At the LAK on r²SCAN geometries level, an O atom (neighbours Ga at 1.82 Å (which has 3 O), Ga at 1.83 Å (4 O), Zn at 2.02 Å (5 O); 2.79 Å from the defect) at an O vacancy (charge +1; the missing O was bonded to 1 Ga and 2 Zn; nearest metals Ga at 1.6 Å, Zn at 2.0 Å, Zn at 2.4 Å, Ga at 2.7 Å and Ga at 2.7 Å) in InGaZnO$_{4}$ (amorphous, quench rate = 270 K/ps) (remark: a learned potential made the glass; this form is never the stable one in HSE06) shows a net s spin on the atom (in its PAW sphere) of 0.007 electrons and a net p spin on the atom (in its PAW sphere) of 0.044 electrons.
At the HSE06 on r²SCAN geometries level, an O atom (neighbours Ga at 1.82 Å (which has 4 O), Ga at 1.83 Å (4 O); H at 2.03 Å; 2.03 Å from the defect) with the most spin in its sphere at interstitial H (charge 0; as H on metal; nearest metals Ga at 1.8 Å, Ga at 2.2 Å, Ga at 2.6 Å, Ga at 2.8 Å and Ga at 3.4 Å) in amorphous Ga$_{2}$O$_{3}$ (a-Ga$_{2}$O$_{3}$) (remark: a learned potential made the glass; this form is never the stable one in HSE06) shows a net s spin on the atom (in its PAW sphere) of 0.006 electrons and a net p spin on the atom (in its PAW sphere) of 0.336 electrons.
At the r2SCAN level, a Ga atom (neighbours O at 1.85, 1.87 and 1.95 Å; nearest metal Zn at 2.81 Å; 1.97 Å from the defect) with the most spin in its sphere at an O vacancy holding one H (charge 0; as H on metal; the missing O was bonded to 2 Ga and 1 Zn; nearest metals Zn at 1.9 Å, Ga at 2.0 Å, Ga at 2.0 Å, Zn at 2.5 Å and Ga at 3.3 Å) in amorphous Ga-Zn oxide (Ga:Zn = 1:2) (remark: a learned potential made the glass; it may ionize in a larger cell; this form is never the stable one in HSE06) shows a net s spin on the atom (in its PAW sphere) of 0.119 electrons, a net p spin on the atom (in its PAW sphere) of 0.107 electrons and a net d spin on the atom (in its PAW sphere) of 0.011 electrons.